{"formula": "ScNiCu", "sg": "Cmcm, #63", "case": "(011) surface plane, treated as non-magnetic", "xc": "DFT-r2SCAN", "surface formation energy [J m⁻²]": 1.57}
{"formula": "Ba3Ag4Au4", "sg": "Immm, #71", "case": "(114) surface plane", "xc": "DFT-r2SCAN", "surface formation energy [J m⁻²]": 0.55}
{"formula": "Ti2AlGe3", "sg": "Amm2, #38", "case": "(001) surface plane", "xc": "DFT-r2SCAN", "surface formation energy [J m⁻²]": 1.16}
{"formula": "ordered Ga0.2Al0.8Sb", "sg": "Imm2, #44", "case": "(100) surface plane", "xc": "r²SCAN+rVV10", "surface formation energy [J m⁻²]": 0.75}